rhombohedral Ba₂SrV₂O₈ (barium strontium vanadium oxide) (R3̄m) by r²SCAN shifted to the HSE06 gap => refractive index perpendicular to the c axis at 589 nm 1.98, refractive index along the c axis at 589 nm 2.01
monoclinic LaMnF₅ (lanthanum manganese fluoride) (C2/c) by r²SCAN+U shifted to the HSE06 gap => n (E ∥ b, λ = 589 nm) 1.47, refractive index along the c axis at 589 nm 1.47, n(589 nm) for E ⊥ bc 1.50